Simulation summary

compound & symmetry & case & theory & calculated band gap Eg [eV] \\
\hline
Se5TeTi3 & P31m & - & HSE06+D3(BJ) & 0.0 \\
NTiV2 (100) & P4/nmm & 6.0 Å slab & HSE06 & 0.0 \\
B3N2P (100) & I-4m2 & 5.5 Å slab & r²SCAN & 0.4 \\
Ag8AuPt2 (001) & C2/m & 18.3 Å slab & HSEsol & 0.0 \\
HfScSn & P4/nmm & - & HSE06 & 0.0 \\
AsSb5Y6 (010) & C2/m & 12.8 Å slab & GGA-PBEsol & 0.0 \\
Mg2PdAl & P63/mmc & (0001) surface, 17.2 Å film & HSE06 & 0.0 \\
As3GaIn3P & P1 & - & HSE06 & 0.6 \\
Li2ScInTe4 & Fdd2 & - & HSE06 & 0.5 \\
Co2AsTe2 & P63/mmc & sheet, 2 layers & HSE06+D3(BJ) & 0.0 \\
Nb2TiSnS4Se4 & C2/m & - & HSEsol & 0.0 \\
FInS4Sb2 & C2/m & - & PBE0 & 2.5 \\